First-principles data

monoclinic TaSn2S3Te2Se (Cm) / LDA (remark: doubtful: it includes the strain energy of another functional's geometry) / mixing enthalpy with respect to Cm TaSn2S3Se3 and Cm TaSn2S3Te3 -8.007 meV/atom
TaSn2S3TeSe2 (Cm) / PET-OMAD-S (machine-learned potential) (remark: doubtful: it includes the strain energy of another functional's geometry) / mixing enthalpy with respect to Cm TaSn2S3Se3 and Cm TaSn2S3Te3 -4.130 meV/atom